Computed values

DFT (PBEsol) run on AlLuO6Y2 (R-3) finished: formation energy = -3.4 eV atom⁻¹
mBEEF run on Ag3AuLa (Imm2) finished: formation energy = -0.4 eV atom⁻¹
DFT (r2SCAN) run on GeHfO3 (R3m) finished: formation energy = -2.7 eV atom⁻¹
hybrid DFT (HSE06) run on CVZr (I-42d) finished: formation energy = -0.5 eV atom⁻¹
vdW-DF-cx run on Ir5Si (Cmmm) (remark: doubtful: it includes the strain energy of another functional's geometry) finished: formation energy = -0.1 eV atom⁻¹
optB86b-vdW run on Pd2AuZn3 (P4/mmm) finished: formation energy = -0.4 eV atom⁻¹
PET-OMat-S (machine-learned potential) run on BiInS2 (R3m) finished: formation energy = -0.3 eV atom⁻¹
DFT (r2SCAN) run on CsFI (I4/mmm) finished: formation energy = -2.0 eV atom⁻¹